First-principles data

Task: estimate the DFT (r2SCAN) result for hexagonal CaHg2 (P6/mmm).
Answer: calculated VBM–CBM gap 0.00 eV

Task: estimate the Boltzmann equation in PET-OMat, on a structure that the potential relaxed and DFT didn't, with Na's mass set to 107.9 result for NaFeO2 (R-3m) (temperature: 300, mass of: Na, mass: 107.9).
Answer: orientationally averaged κph at room temperature from the BTE with a machine-learned force field and an artificial mass for one element 8.97 W m-1 K-1, lattice thermal conductivity along the most conductive direction at room temperature from the Boltzmann transport equation (machine-learned potential, atomic mass of one element changed) 9.75 W m-1 K-1, lattice thermal conductivity along the least conductive direction at room temperature (BTE, machine-learned potential, atomic mass of one element changed) 7.40 W m-1 K-1, MLIP-BTE phonon thermal conductivity anisotropy factor (highest/lowest direction) at room temperature with one element's atomic mass modified 1.32, isotopically pure κ_lat at room temperature (orientational average, phonon BTE, machine-learned force field, mass substitution on one element) 8.98 W m-1 K-1 and mean relative phonon linewidth at room temperature (BTE, machine-learning potential, one element's mass changed) 2.51 %

Q: What does hybrid DFT (HSE06) give for tetragonal Zn2GeP2Te (I-4m2)?
A: The calculated VBM–CBM gap is 0.70 eV.

Q: What does DFT (r2SCAN) give for orthorhombic Y2RuB6 (Pbam)?
A: The ρ is 5.92 g/cc, the decomposition energy ΔEd (compound minus competing phases) is -45 meV/atom, the cohesive energy per atom is 6.47 eV per atom and the electronic density of states at the Fermi level N(EF) is 0.09 per eV per atom.